Within RPBE on rescaled r2SCAN geometries, a free-standing 0.59 nm thick (001) film of TaAs (space group I41md) (4 atomic layers, unlike faces with the top one Ta-terminated, with 8.4 N atoms/nm² adsorbed in an ordered layer on the top face) (remark: this method missed its lab check on elements' work functions) is found to have a work function (mean of the top and bottom faces) of 5.66 eV.

Within RPBE//r2SCAN+rVV10, initially clean Ag(111) after adsorption of 4.6 F atoms per nm² (0.86 nm² surface cell) (remark: r2SCAN+rVV10 missed its lab check on level shifts) is found to have a work function of 5.70 eV and a change in work function from the unmodified surface of 1.44 eV.

Within PBEsol on rescaled r2SCAN geometries, a free-standing (001) slab, 0.61 nm thick, of palladium monosilicide (PdSi) (space group Pnma) (8 atomic layers, Si termination top and bottom, bulk-truncated d12(Si–Pd) = 0.73 Å) (remark: this method missed its lab check on elements' work functions) is found to have a work function of 4.62 eV.

an adlayer of NO on Al-terminated NiAl(100) (1.0 nm² cell) was studied in rev-vdW-DF2 (remark: at best metastable in rev-vdW-DF2), where its work function (4.0 per nm²) equals 4.67 eV, its mean Bader charge per adsorbate (4.0 per nm²) equals -2.39 e, its work function (8.0 per nm²) equals 5.13 eV and its mean Bader charge per adsorbate (8.0 per nm²) equals -2.44 e.

initially clean Rh(111) after adsorption of 4.0 S atoms per nm² (0.75 nm² surface cell) was studied in rev-vdW-DF2//r2SCAN+rVV10 (remark: r2SCAN+rVV10 missed its lab check on level shifts; r2SCAN+rVV10's magnetism here may be an artefact), where its work function equals 5.35 eV and its change in work function from the unmodified surface equals -0.09 eV.

initially bare Si-Co-Si-trilayer-terminated CoSi₂(111) after adsorption of 8.2 N per nm² (1.10 nm² surface cell) was studied in RPBE//r2SCAN+rVV10 (remark: a rebuilt layer, which a real surface needn't reach), where its work function equals 4.46 eV and its change in work function from the unmodified surface equals -0.59 eV.

A free-standing (100) slab, 1.24 nm thick, of triniobium aluminide (Nb₃Al) (space group Pm3̄n) (9 atomic layers thick, with two Al/Nb-terminated surfaces) was studied in PBEsol on rescaled r2SCAN geometries (remark: this method missed its lab check on elements' work functions), where its work function equals 4.27 eV.

A free-standing wire, 0.95 nm across and running along [110], of Al2 Sc1 (space group Fd3̄m) (21 atoms per unit cell, composition Al₁₄Sc₇) was studied in RPBE on rescaled r2SCAN geometries (remark: this method missed its lab check on elements' work functions), where its work function equals 3.77 eV.

an adlayer of atomic N on Al/Cu-terminated η2-CuAl(001) (axes b < c < a) (1.23 nm² cell) was studied in rev-vdW-DF2 (remark: the surface itself rearranges; lies above a mixture of thinner and denser layers in rev-vdW-DF2), where its work function (2.4 per nm²) equals 4.33 eV, its mean Bader charge per adsorbate (2.4 per nm²) equals -2.00 e, its work function (4.1 per nm²) equals 4.31 eV, its mean Bader charge per adsorbate (4.1 per nm²) equals -2.01 e, its work function (6.5 per nm²) equals 4.24 eV and its mean Bader charge per adsorbate (6.5 per nm²) equals -2.02 e.

Within RPBE//r2SCAN+rVV10, initially clean W(100) after adsorption of 2.5 F atoms per nm² (0.80 nm² surface cell) (remark: r2SCAN+rVV10 missed its lab check on level shifts; r2SCAN+rVV10's magnetism here may be an artefact) is found to have a work function of 4.60 eV and a change in work function from the unmodified surface of 0.43 eV.

an adlayer of vtms on Al/Cu-terminated θ-CuAl2(101) (1.88 nm² cell, vtms: vinyltrimethylsilane, SiC5H12) was studied in rev-vdW-DF2 (remark: the surface itself rearranges; a forced packing, past saturation), where its work function (3.7 per nm²) equals 4.00 eV, its mean Bader charge per adsorbate (3.7 per nm²) equals -1.07 e, its work function (4.3 per nm²) equals 4.03 eV and its mean Bader charge per adsorbate (4.3 per nm²) equals -1.03 e.

Within r²SCAN, a free-standing wire, 1.04 nm across and running along [100], of titanium disilicide (TiSi₂) (space group Cmcm) (21 atoms per unit cell, composition Ti₇Si₁₄) (remark: this method missed its lab check on elements' work functions) is found to have a work function of 4.54 eV.

Within RPBE on rescaled r2SCAN geometries, a free-standing 3.03 nm thick (10-10) film of WC (space group P-6m2) (24 atomic layers, unlike faces with the top one C-terminated) (remark: this method missed its lab check on elements' work functions) is found to have a work function (mean of the top and bottom faces) of 5.24 eV.

Within rev-vdW-DF2//r2SCAN+rVV10, initially clean Co(0001) after adsorption of 4.8 Cl atoms per nm² (0.63 nm² surface cell) (remark: r2SCAN+rVV10 missed its lab check on level shifts) is found to have a work function of 5.24 eV and a change in work function from the unmodified surface of 0.00 eV.

initially clean Ru(0001) after adsorption of 1.3 I atoms per nm² (0.76 nm² surface cell) was studied in RPBE//r2SCAN+rVV10 (remark: r2SCAN+rVV10 missed its lab check on level shifts), where its work function equals 4.44 eV and its change in work function from the unmodified surface equals -0.36 eV.

Within rev-vdW-DF2//r2SCAN+rVV10, initially clean Ta(110) after adsorption of 6.5 O atoms per nm² (0.92 nm² surface cell) (remark: r2SCAN+rVV10 missed its lab check on level shifts) is found to have a work function of 4.64 eV and a change in work function from the unmodified surface of -0.29 eV.